Computed values

compound & space group & case & functional & remark & ionization energy [eV] & experiment \\
\hline
BiSi2TaO8 & I-4m2 & (100) slab, 3.4 Å film & PBE & - & 6.56 & - \\
ordered In0.75Ga0.25S & - & ultrathin sheet & PBE+D3(BJ) & doubtful & 6.57 & - \\
ordered Mg0.5Zn0.5O & P-6m2 & (11-20) slab, 8.8 Å film & HSE06@PBE & - & 6.31 & - \\
wulfenite (PbMoO4) & I41/a & (001) surface, 9.0 Å film & PBEsol & - & 6.90 & - \\
MgCdTe2 & R3m & (11-20) surface, 11.4 Å film & r²SCAN & - & 5.79 & - \\
α-MgCl2 & - & ultrathin sheet, 3 layers & PBE+D3(BJ) & - & 8.10 & - \\
SnO & Pmn2_1 & ultrathin sheet, 2 layers & LDA & - & 5.41 & SnO (P4/nmm): ionisation energy = 4.65 eV (film, p-type, measured in air, photoelectron spectroscopy in air) \\
ordered Ga0.5Al0.5N & Pmn2_1 & (100) slab, 6.3 Å film & PBEsol & - & 5.91 & - \\
beta-Si3N4 & P6_3/m & (0001) slab, 5.9 Å film & PBE & - & 6.14 & - \\
rhombohedral Bi2Se3 & R-3m & ultrathin sheet, 3 layers & HSE06@PBE & - & 5.70 & - \\
ordered Hf0.5Ti0.5O2 & C2/m & (100) slab, 6.1 Å film & PBE+U & - & 5.25 & - \\
Si5C & I-4m2 & (100) surface, 5.4 Å film, hydrogen-capped & PBE & - & 4.07 & - \\
Si2CGe & P3m1 & (11-20) slab, 3.4 Å film & PBEsol & - & 4.90 & - \\
tetragonal chalcocite (Cu2S) & - & (001) slab, 13.0 Å film & PBEsol+D3(BJ) & - & 4.61 & - \\
InGa2N3 & Cm & (010) slab, 10.0 Å film & HSE06@PBE & - & 6.01 & - \\
YScInN3 & P3m1 & (11-20) surface, 8.4 Å film & PBE & - & 3.57 & - \\